DFT results

r²SCAN ΔSCF run on bixbyite In₂O₃, Mo_In-C_O complex, charge +1, on the In site with 6 O at 2.13 to 2.23 Å, atom: Mo with 1 C at 1.78 Å and 5 O at 1.95 to 2.43 Å, part of the defect (remark: such values missed their lab check, which had only other elements) finished: initial-state Mo 3d binding-energy shift with respect to the Mo_In defect with charge +3 = -2.80 eV